vacancy-ordered double perovskite Cs2TeCl6 (space group Fm-3m), (111) facet, 6.0 Å thick layer by optB88-vdW (remark: doubtful: it includes the strain energy of another functional's geometry) -> surface energy 0.18 J/m²
monoclinic CaAu2GeS2Se2 (space group C2) by HSE06 -> theoretical band gap 2.26 eV
hexagonal HfZrNb2N4 (space group P-6m2), neutral hafnium monovacancy, 32-atom host supercell by HSE12s -> density of states within about 0.4 eV of the Fermi level 0.261 states/eV per atom
monoclinic CoTeI (space group C2/m) by HSEsol -> theoretical band gap 0.90 eV
tetragonal Ni3In (space group I4/mmm), (100) facet, 3.8 Å thick layer by BEEF-vdW -> net magnetic moment 0.29 μB per atom
tetragonal Sc2TiPt9 (space group P4/mmm), neutral scandium monovacancy, 24-atom host supercell by r2SCAN -> density of states within about 0.4 eV of the Fermi level 0.670 states/eV per atom
Ca3IrIn3Ge2 (space group P31m), Si substituting for Ge, 1 in 6 by HSE06 -> substitution energy 0.41 eV
cubic Sn3C5 (space group P-43m) by r2SCAN -> theoretical band gap 0.00 eV
Tl5F3Br2 (space group C2/m), S substituting for Br, 25% S by PBEsol (remark: doubtful: the moment doesn't fit the electron count, so bands are partly filled on this k-mesh) -> net spin moment of the cell 0.553 μB, largest spin moment on one atom 0.176 μB
trigonal ZrSiC2 (space group P3m1), indium atom occupying a zirconium lattice site, 1 of 9 replaced by HSE06 -> theoretical widest gap near the Fermi level 1.243 eV, theoretical gap between filled and empty levels 0.000 eV
AlN (space group F-43m) by TASK -> theoretical widest gap near the Fermi level 4.668 eV, theoretical gap between filled and empty levels 4.668 eV [experimental value: band gap 5.4 eV (zincblende, 298 K)]
Rh4PtGa5 (space group P4/mmm), neutral Pt vacancy, 40-atom cell by r2SCAN -> density of states within about 0.4 eV of the Fermi level 0.329 states/eV per atom
monoclinic Cd2Hg2SSe3 (space group Pm), bromine atom occupying a sulfur lattice site, 1 of 4 replaced by r2SCAN -> substitution energy 0.20 eV
cubic IrNiSi (space group F-43m), (110) facet, 3.8 Å thick layer by BLYP -> density of states within about 0.2 eV of the Fermi level 1.280 states/eV per atom
hexagonal Nb2CN (space group P-6m2), silicon atom occupying a carbon lattice site, 1 of 8 replaced by PET-OMAD-S (machine-learned potential) -> substitution energy 3.65 eV
monoclinic W3Mo2Ge2Si8 (space group C2/m) by PET-OMAD-S (machine-learned potential) (remark: without LO-TO splitting) -> highest zone-center phonon frequency 404 cm⁻¹